Computed values

Mo12PtAg2Al (P2/m, No. 10), point defect V_Mo⁰ (next to 2 Ag, 1 Al, 10 Mo and 1 Pt), 32-atom supercell, elemental reference states by PBEsol → energy of formation 2.76 eV
AuIn4Sb (R-3m), (11-20) surface, 9.2 Å film by HSE12s (remark: doubtful: it includes the strain energy of another functional's geometry) → surface formation energy 0.43 J/m²
TlHF2(100) slab (I4/mcm, No. 140), 11.7 Å thin film by HSE06 → theoretical lowest direct bandgap 4.932 eV
In2AsSb (I-42d, No. 122) by r2SCAN → E_f -0.31 eV/atom
zinc blende MgSe (F-43m, No. 216) by PET-OMat-S (machine-learned potential) → G_H 15.50 GPa, E_VRH 41.74 GPa, C11 57.58 GPa, C12 39.16 GPa, C44 21.98 GPa, VRH Poisson's ratio 0.346
Al6PAs5(100) slab (C2, No. 5), 6.0 Å thin film by MACE-MPA-0 (machine-learned potential) → surface formation energy 0.64 J/m²
TiGeSe6 (P-1), Zr substituting for Ti, 1 in 4 by r2SCAN+D3(BJ) → substitution energy -0.72 eV
MgLa2InN (P4/mmm, No. 123), point defect Pb_Mg, sublattice concentration 1/6 by PBEsol → near-Fermi-level density of states (DOS, window half-width ≈ 0.4 eV) 0.451 states/eV per atom
Ba2Zn4In3Sn (C222), Ga substituting for Zn (site 2 of 3), 1 in 12 by r2SCAN → substitution energy -0.32 eV
HfTi4Te10 (P-3m1, No. 164), point defect S_Te (site 5 of 5), sublattice concentration 1/30 by HSE06+D3(BJ) (remark: doubtful: it includes the strain energy of another functional's geometry) → substitution energy -0.95 eV
In8P3As5 (P3m1, No. 156), point defect V_As⁰ (site 2 of 5), 48-atom supercell by PBEsol → theoretical HOMO-LUMO energy gap ΔE_HL 0.000 eV
Ti2VO5 (C2/c) by CAM-B3LYP → theoretical max. energy gap near E_F 3.071 eV, theoretical HOMO-LUMO energy gap ΔE_HL 3.071 eV, highest spin moment of any atom 2.211 μ_B
BaPbF6 (R-3m, No. 166), point defect O_F, 8.33% O substitution by PBE0-1/3 → theoretical max. energy gap near E_F 5.927 eV, theoretical HOMO-LUMO energy gap ΔE_HL 5.927 eV, M_tot per cell 1 μ_B, highest spin moment of any atom 0.918 μ_B
BaNi2Ga2 (I4/mmm, No. 139), point defect B_i⁰, 25-atom supercell, elemental reference states by r2SCAN → energy of formation -0.21 eV
WMo(010) slab (Amm2, No. 38), 6.7 Å thin film by PBEsol → surface formation energy 3.45 J/m²
PtAl5 (I4/mcm), Ir substituting for Pt, 1 in 4 by MS1 (remark: doubtful) → near-Fermi-level density of states (DOS, window half-width ≈ 0.4 eV) 0.265 states/eV per atom
Ti3Mo2(0001) slab (R-3m, No. 166), 4.6 Å thin film by r2SCAN+SOC → near-Fermi-level density of states (DOS, window half-width ≈ 0.2 eV) 1.470 states/eV per atom
Y2Fe3Al(10-10) slab (P63/mmc, No. 194), 8.9 Å thin film by vdW-DF2 → near-Fermi-level density of states (DOS, window half-width ≈ 0.2 eV) 1.178 states/eV per atom, spin polarisation of the electronic states near the Fermi level -32.43 %, highest spin moment of any atom 2.076 μ_B
Ti3Ga2N (P4132, No. 213) by BEEF-vdW → near-Fermi-level density of states (DOS, window half-width ≈ 0.4 eV) 0.747 states/eV per atom
RaPtBr3Cl3 (Cm, No. 8) by PET-MAD-S 1.6 (machine-learned potential) → E_f -1.41 eV/atom
Ba4SrSn3O12 (Im-3m, No. 229), point defect V_Ba⁰, 40-atom supercell, elemental reference states by MACE-MPA-0 (machine-learned potential) → energy of formation 8.08 eV
NbWMo2Te8 (Pm, No. 6), point defect Se_Te (site 7 of 8), sublattice concentration 1/32 by r2SCAN+D3(BJ)-ATM → near-Fermi-level density of states (DOS, window half-width ≈ 0.4 eV) 0.331 states/eV per atom
GeSb4Se4 (P-3m1, No. 164) by LDA → bulk modulus B_0 51 GPa
ScTiCo2 (Fm-3m, No. 225) by MACE-MPA-0 (machine-learned potential) (remark: without LO-TO splitting) → maximum zone-center phonon frequency (no LO-TO splitting) 266 1/cm
Ti2MoS6, ultrathin sheet by WC → WF 6.08 eV
Rb2NaAs (P63/mmc, No. 194) by PBEsol → lowest zone-center optical phonon frequency (negative if imaginary) 44.22 1/cm
YFe2O4 (P2/m, No. 10), point defect Ga_Fe, sublattice concentration 1/8 by HISS → M_tot per cell 5 μ_B
SrAgAuSiTe3Se (P1, No. 1) by r2SCAN → E_f -0.63 eV/atom
LaSc3Lu4S12 (Pm, No. 6) by r2SCAN → harmonic mean of the directional hole effective masses 0.596 m_0, excess enthalpy over a mechanical mixture of Pnma LaLuS3 and Pnma ScLuS3 13.47 meV atom⁻¹
InGa3N2As2 (R3m, No. 160), point defect Si_N (next to 3 Ga and 1 In), sublattice concentration 1/8 by LDA → theoretical HOMO-LUMO energy gap ΔE_HL 0.000 eV
Li2FeSiO4 (Pmn21, No. 31) by PBEsol → highest spin moment of any atom 3.278 μ_B
Zr5AlSb3 (P63/mcm, No. 193), point defect Sb_Al⁰, 36-atom supercell by r2SCAN → mean radial displacement of the defect's first coordination shell (positive outward) 0.062 Å, maximum atomic displacement in the host lattice 0.065 Å